{"compound": "K₂Cs₂OI₂", "space_group": "I4/mmm, no. 139", "method": "hybrid DFT (HSE06)", "volume [Å³/atom]": 41.2}
{"compound": "ordered Rb₀.₅Cs₀.₅YSe₂", "space_group": "P-6m2, no. 187", "method": "DFT (r2SCAN)", "volume [Å³/atom]": 31.6}
{"compound": "CdPb₆Se₇", "space_group": "I4/mmm, no. 139", "system": "(110) plane strained biaxially by -1%", "method": "GFN1-xTB (tight binding)", "volume [Å³/atom]": 25.6}
{"compound": "Au₅Pt", "space_group": "C2/m, no. 12", "system": "4 GPa", "method": "HSE12", "volume [Å³/atom]": 16.7}
{"compound": "ordered YTlTe₁.₅S₀.₅", "space_group": "Cm, no. 8", "method": "DFT-PBEsol", "volume [Å³/atom]": 30.9}
{"compound": "WPt5", "space_group": "P2/m", "method": "PET-OMAD-S (machine-learned potential)", "volume [Å³/atom]": 15.0}
{"compound": "HfNbSi4C6", "space_group": "Cm", "method": "hybrid DFT (HSE06)", "volume [Å³/atom]": 11.7}
{"compound": "PtRh", "space_group": "P4/mmm, no. 123", "method": "rSCAN", "volume [Å³/atom]": 14.5}